Simulation summary

[HSE06 ΔSCF on r²SCAN geometries] amorphous Ga2O3, O atom (of a hydroxyl; neighbours Ga at 1.85 Å (which has 4 O), Ga at 1.94 Å (5 O); H at 1.008 Å; 1.01 Å from the defect) at interstitial H (charge +1; as a hydroxyl; nearest metals Ga at 2.2 Å, Ga at 2.3 Å, Ga at 2.6 Å, Ga at 2.9 Å and Ga at 2.9 Å) (remark: a learned potential made the glass; includes a lasting rearrangement of the glass; without the cell's charged background, about 0.2 eV higher per unit of positive charge): XPS chemical shift ΔE_b of the O 1s level relative to its mean in the defect-free film = 0.75 eV
[r²SCAN-D4/SMD//B3LYP-D4 with no outer waters] the aqueous equilibrium [Cu(C3H4N2)(H2O)3]⁺ + C3H4N2 ⇌ [Cu(C3H4N2)2]⁺ + 3 H2O, ligand, in any protonation state: pyrazole (remark: the same calculation in ωB97M-V/SMD missed its lab check; the method's mean absolute error on like measurements is 8.8 log units): log10 of the stability constant at 25 °C = 6.2
[optB88-vdW//r²SCAN+rVV10] bare Mo(110), reaction C4H9S* + H2O → BuSH + OH* at a full inhibitor layer of butanethiol (bound by BuSH → C4H9S* + ½ H2; 5.9 per nm²), 1.54 nm² cell (remark: r2SCAN+rVV10 missed its lab check on layers' densities and losses; a higher saddle may lie on the way): TS energy relative to separated reactants = 0.49 eV, largest barrier from any local minimum along the path = 0.29 eV
[r²SCAN+SOC] trigonal Pd13Tl9 (P-3m1), relaxed using the r2SCAN functional: a-axis ρ₀λ figure of merit in the constant-mean-free-path approximation = 26.7 ×10⁻¹⁶ Ω m², resistivity–mean free path product for transport along c, constant-λ approximation = 27.2 ×10⁻¹⁶ Ω m², resistivity × mean free path (constant MFP, based on direction-averaged conductivity) = 26.8 ×10⁻¹⁶ Ω m²
[GGA-PBEsol] cubic aluminum (Al) (Fm-3m), relaxed [111] tensile loading at a fixed hydrostatic pressure of 8 GPa, with the pressurized crystal as the stress and strain reference: tensile stress (true) at 1% extension = 1.43 GPa, tensile stress (true) at 2.5% extension = 3.41 GPa, tensile stress (true) at 5% extension = 6.37 GPa, tensile stress (true) at 7.5% extension = 8.99 GPa, tensile stress (true) at 10% extension = 11.3 GPa, tensile stress (true) at 12.5% extension = 13.2 GPa
[LAK on r²SCAN geometries] amorphous In-Ga-Zn oxide (In:Ga:Zn = 3:1:1), O atom (bonded to 4 In; 3.05 Å from the defect) at an O vacancy holding one H (charge +1; as H on metal; the missing O was bonded to 3 In; nearest metals In at 2.0 Å, In at 2.1 Å, In at 2.2 Å, In at 3.2 Å and Ga at 3.6 Å) (remark: such values missed their lab check; a learned potential made the glass): NQCC C_Q for ¹⁷O = 1.49 MHz
[optB88-vdW//rev-vdW-DF2] the reaction ZnCl2* → ZnCl* + Cl* on Ni(111) (remark: this method puts whole depositions too far uphill): reaction energy with each species adsorbed separately = -0.41 eV
[GGA-PBEsol] ZrO2 in the tetragonal P42/nmc phase with 6.25% cerium substitution on the cation sublattice, Zr30Ce2O64 SQS supercell, one configuration, matched to the polar phase's (001) plane at -1% biaxial strain, own lowest-energy orientation (remark: not checked against measurements): mean high-frequency relative permittivity = 5.73
[B2GP-PLYP-D3(BJ)//ωB97X-D3(BJ)] the gas-phase dissociation SeMe(NHMe) → Se(NHMe) + CH3 (remark: not checked against measurements): BDE(0 K) = 2.18 eV
[ωB97M-V//ωB97X-D3(BJ)] dissociative electron attachment to gas-phase SnH(NH2)2 yielding H⁻ and Sn(NH2)2 (remark: not checked against measurements): thermochemical threshold E_th(0 K) = 0.28 eV
[B2GP-PLYP-D3(BJ)//ωB97X-D3(BJ)] ionizing collision of an electron with a free AlCl2(NH2) molecule producing AlCl(NH2) + Cl⁺ + 2e (remark: not checked against measurements): thermochemical threshold E_th(0 K) = 17.92 eV
[GGA-PBEsol] Ruddlesden-Popper Sr3Ti2O7, (001) film at -2% biaxial strain, space group Ccce, the ideal Ruddlesden-Popper cell's axes a ≤ b, single domain at 0 K and fixed strain (remark: the same calculation in r2SCAN+rVV10 missed its lab check): average static dielectric constant = 62.6, out-of-plane static dielectric constant = 36.0, static κ along the a axis = 76.0, static relative permittivity along the b axis = 76.0, static dielectric constant along c = 36.0
[r²SCAN+rVV10] SiOCN glass (H atomic fraction 11%, model stoichiometry Si40O40N18C10H14), reaction Si-N + HF → Si-F + H-N of one molecule with one Si-N bond, attack on one representative Si center with 1 O, 2 N and 1 C neighbors, breaking its 1.77 Å bond to the N that bridges 3 Si at 107° and 122° to that bond (remark: this method missed its lab check on reaction energies; the glass is a bond-switching model; the molecule splits at another bond first; the attacked bond doesn't fully break): ΔE_r with respect to the isolated gas molecule and the empty glass host (exothermic if < 0) = 0.19 eV
[HSE06 on r²SCAN geometries] extra Al atom in borophosphosilicate glass with 3 B and 2 P per 14 Si, in the 0 charge state, mean over the most stable site of each cell (remark: not checked against measurements; the glass is a bond-switching model): E_sol vs. isolated Al atom = -4.43 eV
[HSE06 ΔSCF on r²SCAN+rVV10 geometries] clean monoclinic HfO2(-111) surface, C atom (bonded to O and Mo; one of 5 alike) of intact adsorbed Mo(CO)6, at a coverage of 0.76/nm² (remark: not checked against measurements): core-level C 1s binding-energy shift (relative to C bonded to O and Mo in gaseous hexacarbonylmolybdenum) = -1.39 eV
[GGA-PBEsol] Pd3 cluster adsorbed on the bare TiN(111) surface with Ti termination, lowest-energy structure lying parallel to the surface (remark: includes a change of the slab's own moment; the slab's magnetism may be an artefact): min. d(Pd–Pd), intracluster = 2.85 Å, nearest-neighbor distance to a surface Ti atom = 2.54 Å, Bader net charge on the supported cluster (positive = electron-deficient) = -2.45 e, Hirshfeld net spin population N↑ − N↓ of the cluster = 0.0 Bohr magnetons, adhesion energy relative to the free cluster frozen in its supported geometry (positive = bound) = 12.14 eV